Simulation summary

## GeSi₂C₂Sn (No. 156), Ga on the Ge site, sublattice concentration 1/4
DFT (PBEsol) results
density of states N(E) averaged over approximately E_F ± 0.4 eV: 0.130 states/eV per atom

## In₂Ga₄P₃Sb₃ (No. 25), neutral O at an interstitial site, calculated in a cell of 24 atoms
DFT (PBE) results
density of states N(E) averaged over approximately E_F ± 0.4 eV: 0.045 states/eV per atom